Calculations on RbK3Na2As2 (P3m1) with HSE06 (remark: without LO-TO splitting) yield a top zone-centre optical mode of 159 cm-1.

Calculations on Hf₂PtSe₃Te₃ (Cm) (-1% uniaxial strain along [010]) with rVV10 yield a V/N of 27.4 Å3/atom.

Calculations on HfTi₄Mn (P-1) with r2SCAN yield a N(E) within ~0.4 eV of EF of 0.839 states/eV per atom and a maximum zone-centre phonon frequency ω_max of the modelled cell of 299.4 cm-1.

Calculations on Al₄O₄I₃Br (Cm) with rVV10 yield a lowest ω_opt(Γ) (< 0 if imaginary) of -59.86 cm-1.